Simulation summary

Cs4AgAuF (P21/m)
functional: r2SCAN
calculated electronic band gap E_g with SOC included: 0.00 eV

NaI2 (C2/c)
functional: HSE06
calculated electronic band gap E_g with SOC included: 0.00 eV

AlSi2Te6 (C2/c)
functional: HSE06
calculated electronic band gap E_g with SOC included: 0.00 eV

Zr2Ni2Sb (P4/mbm)
functional: r2SCAN
calculated electronic band gap E_g with SOC included: 0.00 eV

LaBiTe (P4/nmm)
functional: HSE06
calculated electronic band gap E_g with SOC included: 0.00 eV

Sr3BiFe2O9 (P-3m1)
functional: r2SCAN+U
calculated electronic band gap E_g with SOC included: 0.00 eV

BiRh2O5 (Pnma)
functional: HSE06
calculated electronic band gap E_g with SOC included: 0.00 eV

LaPt5Ga2 (Immm)
functional: r2SCAN
calculated electronic band gap E_g with SOC included: 0.00 eV

HfVNi2Cu2Al2 (P-4m2)
functional: r2SCAN
calculated electronic band gap E_g with SOC included: 0.00 eV

Ta2Ni3Ru3 (Pmmm)
functional: r2SCAN
calculated electronic band gap E_g with SOC included: 0.00 eV

Li3PtO4 (P2/c)
functional: r2SCAN
calculated electronic band gap E_g with SOC included: 0.07 eV

WIr7 (Fm-3m)
functional: r2SCAN
calculated electronic band gap E_g with SOC included: 0.00 eV